Simulation summary

Calculations on ReWSeTe₃ (Pm, No. 6) with PBE+D3(BJ) yield a N(E) within ~0.4 eV of EF of 0.370 states/eV per atom. With vdW-DF-cx, we obtain for Pd₂RuTiSi₈ (P2/m, No. 10) (4 GPa) a N(E) within ~0.4 eV of EF of 0.412 states/eV per atom. Experimentally, MnS2 (pyrite, Pa-3) has an ordered moment of 5 μB (for Mn). With rev-vdW-DF2, we obtain for manganese disulfide (Pa3̄, No. 205) a N(E) within ~0.4 eV of EF of 0.625 states/eV per atom, a spin polarization near EF of -94.57 % and a maximum site-projected spin moment of 1.102 μB. Calculations on TaW3S4Se4 (P3m1) (-1% uniaxial strain along [1-100]) with r²SCAN yield a N(E) within ~0.4 eV of EF of 0.186 states/eV per atom.